Calculations on wurtzite Al<sub>0.67</sub>Sc<sub>0.33</sub>N doped with 16.7% La on the cation sites ((0001) film, -2% biaxial strain, one Al<sub>24</sub>Sc<sub>16</sub>La<sub>8</sub>N<sub>48</sub> SQS, lowest-barrier unconstrained switching path found, 48 f.u.) with HSE06 on r2SCAN+rVV10 geometries yield a calculated band-gap energy (at the transition state) of 3.38 eV.

With harmonic transition-state theory on rev-vdW-DF2, we obtain for chain-C6(ad) → 2 CCC(ad) on rhodium (111) (chain-C6: a chain of bare carbon atoms) (remark: this method missed its lab check on barriers; the surface itself rearranges) a 200 °C forward rate constant, log10(k/s⁻¹) of -4.5, a 300 °C forward rate constant, log10(k/s⁻¹) of -1.6, a 400 °C forward rate constant, log10(k/s⁻¹) of 0.4 and a log10 of the backward rate constant in site⁻¹ s⁻¹ at 300 °C and unit coverages of 1.2.

With HSE06 (partly with r2SCAN force constants) + T-matrix, we obtain for Al on C's site in C in Fd-3m (charge -1) (remark: not checked against measurements) a phonon-scattering resonance frequency f<sub>res</sub> of 12 THz.

Calculations on a surface Ru atom (bonded to H and 9 Ru, and to C of the adsorbate; level with the adsorbate-free surface's top heavy atom; one of 4 alike) beside the adsorbed product of the step ZnEt* → Zn* + Et* (earlier: ZnEt2 dissociates at its bond to Et) on uncovered (0001) face of ruthenium (coverage 0.99 × 10¹⁴ cm⁻²) with r2SCAN+rVV10 (remark: the product may have lower forms) yield a r(Ru-H) of 1.95 Å, a shortest Ru-Ru bond distance of 2.57 Å, a longest Ru-Ru bond distance of 2.76 Å and a substrate–adsorbate bond distance d(Ru–C) of 2.38 Å.